Q: What does r²SCAN, with independent particles give for Re<sub>3</sub>ON (R-3m)?
A: The film's extinction coefficient k at 365 nm is 2.99 and the film's refractive index n at 365 nm is 4.11.

Task: estimate the r²SCAN with the gap of HSE06, with independent particles result for InGa3N4 (P-43m).
Answer: film's extinction coefficient k at 365 nm 0.32 and film's refractive index n at 365 nm 2.49

Q: What does r²SCAN+rVV10 with the gap of HSE06, with independent particles give for HgCdAsP<sub>3</sub> (C2)?
A: The film's extinction coefficient k at 365 nm is 2.34 and the film's refractive index n at 365 nm is 3.74.

Task: estimate the r²SCAN, with independent particles result for CuAlOTe (P4/nmm).
Answer: film's extinction coefficient k at 365 nm 1.80 and film's refractive index n at 365 nm 1.95

Task: estimate the r²SCAN with the gap of HSE06, with independent particles result for SbSiSe<sub>3</sub> (R-3).
Answer: film's extinction coefficient k at 365 nm 2.26 and film's refractive index n at 365 nm 4.09

Task: estimate the r²SCAN, with independent particles result for Sc4SiS2 (Cmcm).
Answer: film's extinction coefficient k at 365 nm 2.07 and film's refractive index n at 365 nm 2.13

Q: What does r²SCAN with the gap of HSE06, with independent particles give for Sr<sub>7</sub>CaIr<sub>2</sub>O<sub>12</sub> (R32)?
A: The film's extinction coefficient k at 365 nm is 0.15 and the film's refractive index n at 365 nm is 2.26.

Q: What does r²SCAN, with independent particles give for Ti<sub>2</sub>O (P4<sub>2</sub>/mnm)?
A: The film's extinction coefficient k at 365 nm is 2.61 and the film's refractive index n at 365 nm is 2.22.